a-SiC:H with 42 at.% H (modeled as Si₄₀C₄₄H₆₀), reaction Si-H + HBr → Si-Br + H2 of one molecule with one Si-H bond, at one 1.49 Å bond picked as typical, with the attacked Si bonded to 2 H and 2 C, and the leaving H to 1 Si, with the molecule beside it, before it reacts
functional: r²SCAN+rVV10
remark: the glass is a bond-switching model
r(Si_attacked–H_leaving): 1.51 Å
distance between the attacked Si and the Br of the molecule: 3.90 Å
distance between the attacking molecule's bromine and the transferring hydrogen: 1.44 Å
H(leaving)–H(transferred) distance: 1.75 Å

non-crystalline SiCN hydrogenated to 21 at.% H (cell formula Si₄₆N₃₂C₂₆H₂₈), reaction Si-H + HCl → Si-Cl + H2 of one molecule with one Si-H bond, at one 1.49 Å bond picked as typical, with the attacked Si bonded to 1 H, 1 N and 2 C, and the leaving H to 1 Si, with the molecule beside it, before it reacts
functional: r²SCAN+rVV10
remark: the glass is a bond-switching model; other bonds change too
r(Si_attacked–H_leaving): 1.47 Å
distance between the attacked Si and the Cl of the molecule: 3.63 Å
distance between the attacking molecule's chlorine and the transferring hydrogen: 1.29 Å
H(leaving)–H(transferred) distance: 2.13 Å